DFT results

r2SCAN+U run on LiMn5O6 (P31m) (remark: the magnetic order is undecided) finished: magnetization M = 0.41 μ_B/atom
r2SCAN+rVV10 run on orthorhombic RbF (Amm2) finished: magnetization M = 0.00 μ_B/atom
r2SCAN+rVV10 run on monoclinic KNaAu2O4 (C2/m) finished: magnetization M = 0.00 μ_B/atom
DFT-r2SCAN run on orthorhombic BaCaMn2As4 (Pmn21) finished: magnetization M = 0.00 μ_B/atom
r2SCAN+U run on FeOF (C2) finished: magnetization M = 0.00 μ_B/atom
DFT-r2SCAN run on rhombohedral Li4EuP2 (R-3m) finished: magnetization M = 1.00 μ_B/atom
DFT-PBE run on hexagonal DyPtP (P-6m2) (remark: 4f moments left out) finished: magnetization M = 0.00 μ_B/atom
DFT-r2SCAN run on rhombohedral Li2CaMgF6 (R-3) finished: magnetization M = 0.00 μ_B/atom
DFT-r2SCAN run on LaSmSb (P4/nmm) (remark: 4f moments left out; the magnetic order is undecided) finished: magnetization M = 0.13 μ_B/atom
DFT-r2SCAN run on rhombohedral TiW3MoC5 (R3m) finished: magnetization M = 0.00 μ_B/atom
DFT-r2SCAN run on SrRhC2 (Amm2) finished: magnetization M = 0.00 μ_B/atom
DFT-r2SCAN run on tetragonal SrRh4As3 (P4/mmm) finished: magnetization M = 0.00 μ_B/atom
r2SCAN+rVV10 run on monoclinic RbAuS3 (C2/c) finished: magnetization M = 0.00 μ_B/atom
DFT-r2SCAN run on orthorhombic BiCd2O2(AsO4) (Cmc21) finished: magnetization M = 0.00 μ_B/atom
DFT-PBE run on hexagonal Mn3Sn (P63/mmc) finished: magnetization M = 0.00 μ_B/atom
r2SCAN+rVV10 run on RbZnAuS2 (Cmme) finished: magnetization M = 0.00 μ_B/atom
DFT-r2SCAN run on monoclinic CsPbO(CO3) (Pm) finished: magnetization M = 0.00 μ_B/atom
DFT-PBE run on orthorhombic CeW2B6 (Immm) finished: magnetization M = 0.00 μ_B/atom
DFT-r2SCAN run on Zr15O2 (P-3) finished: magnetization M = 0.00 μ_B/atom
vdW-DF-cx run on Hg3TeI (C2/m) finished: magnetization M = 0.00 μ_B/atom
r2SCAN+U run on KNa4F5 (I4/mmm) finished: magnetization M = 0.00 μ_B/atom
DFT-r2SCAN run on monoclinic Cs4BSe2I3 (P2/m) finished: magnetization M = 0.00 μ_B/atom
r2SCAN+U run on Mg5Fe6O11 (C2) finished: magnetization M = 0.00 μ_B/atom
DFT-r2SCAN run on trigonal Zn3MnS4 (P3m1) finished: magnetization M = 0.00 μ_B/atom